{"compound": "tetragonal K2Rh2Zn4As5", "space_group": "I4/mmm", "method": "r2SCAN", "incompressibility [GPa]": 44}